Crystal & Case & Theory & Remark & Bond dissociation energy at 0 K [eV] \\
\hline
unimolecular decomposition of RuOI2(g) to RuI2(g) and O(g) & - & PBE0-D3(BJ)//ωB97X-D3(BJ) & not checked against measurements; a ground state's spin is unsure & 4.22 \\
the gas-phase dissociation SnCl3(dmae) → SnCl2(dmae) + Cl & dmae: 2-dimethylaminoethoxo & r²SCAN-D4//ωB97X-D3(BJ) & not checked against measurements & 3.54 \\
gas-phase dissociation BMe2(iPr) → BMe2 + iPr & - & B2GP-PLYP-D3(BJ)//ωB97X-D3(BJ) & not checked against measurements & 3.99 \\
gas-phase dissociation Hf(NMe2)3 → Hf(NMe2)2 + NMe2 & - & PBE0-D3(BJ)//ωB97X-D3(BJ) & not checked against measurements & 3.75 \\
gas-phase dissociation ScCl2(OiPr) → ScCl2 + OiPr & - & ωB97M-V//ωB97X-D3(BJ) & not checked against measurements & 5.07 \\
the gas-phase dissociation n-C3F7OCF=CF2 → CF2CFOCF2CF2 + CF3 & parent molecule: perfluoro(propyl vinyl ether) & PBE0-D3(BJ)//ωB97X-D3(BJ) & not checked against measurements & 3.66 \\
unimolecular decomposition of CHI(g) to CH(g) and I(g) & - & CCSD(T)//ωB97X-D3(BJ) & not checked against measurements; a ground state's spin is unsure; spin-contaminated & 2.63 \\
gas-phase dissociation GeMe3(OSiH3) → GeMe2(OSiH3) + CH3 & - & r²SCAN-D4//ωB97X-D3(BJ) & not checked against measurements & 3.16 \\
gas-phase dissociation ZrCp(OH)3 → ZrCp(OH)2 + OH & - & B2GP-PLYP-D3(BJ)//ωB97X-D3(BJ) & not checked against measurements & 5.06 \\
unimolecular decomposition of BF(OH)2(g) to B(OH)2(g) and F(g) & - & PBE0-D3(BJ)//ωB97X-D3(BJ) & not checked against measurements & 7.03 \\
reaction CHF2OCH3(g) → CHF2(g) + OCH3(g) & parent molecule: difluoromethyl methyl ether & CCSD(T)//ωB97X-D3(BJ) & not checked against measurements & 4.35 \\
the gas-phase dissociation i-C3F7CN → CF3CF(CF2)CN + F & parent molecule: heptafluoroisobutyronitrile & B2GP-PLYP-D3(BJ)//ωB97X-D3(BJ) & not checked against measurements & 5.17 \\
the gas-phase dissociation AlCl2(NH3) → AlCl(NH3) + Cl & - & CCSD(T)//ωB97X-D3(BJ) & not checked against measurements & 3.70 \\
reaction Mg(O2CH)2(g) → Mg(O2CH)(g) + O2CH(g) & - & B2GP-PLYP-D3(BJ)//ωB97X-D3(BJ) & not checked against measurements & 5.75 \\
the gas-phase dissociation PMe2(NEt2) → PMe(NEt2) + CH3 & - & ωB97M-V//ωB97X-D3(BJ) & not checked against measurements & 2.97 \\
unimolecular decomposition of SnH2F2(g) to SnH2F(g) and F(g) & - & ωB97M-V//ωB97X-D3(BJ) & not checked against measurements & 5.03 \\
gas-phase dissociation Si(CH2SiMe3)Cl3 → SiCl3 + CH2SiMe3 & - & B2GP-PLYP-D3(BJ)//ωB97X-D3(BJ) & not checked against measurements & 4.03 \\
reaction GeF(NH2)3(g) → GeF(NH2)2(g) + NH2(g) & - & r²SCAN-D4//ωB97X-D3(BJ) & not checked against measurements & 3.50 \\
reaction TaF(OH)(g) → TaF(g) + OH(g) & - & PBE0-D3(BJ)//ωB97X-D3(BJ) & not checked against measurements; a ground state's spin is unsure & 5.59 \\
unimolecular decomposition of BF2(OH)(g) to BF(OH)(g) and F(g) & - & CCSD(T)//ωB97X-D3(BJ) & not checked against measurements & 7.27 \\
gas-phase dissociation AlMe2(CH2tBu) → AlMe2 + CH2tBu & - & PBE0-D3(BJ)//ωB97X-D3(BJ) & not checked against measurements & 3.21 \\
unimolecular decomposition of WCl2Br2(g) to WClBr2(g) and Cl(g) & - & r²SCAN-D4//ωB97X-D3(BJ) & not checked against measurements & 4.06 \\
unimolecular decomposition of PF2Br(g) to PF2(g) and Br(g) & - & CCSD(T)//ωB97X-D3(BJ) & not checked against measurements & 2.93 \\
reaction YH2(OH)(g) → YH2(g) + OH(g) & - & B2GP-PLYP-D3(BJ)//ωB97X-D3(BJ) & not checked against measurements & 5.63 \\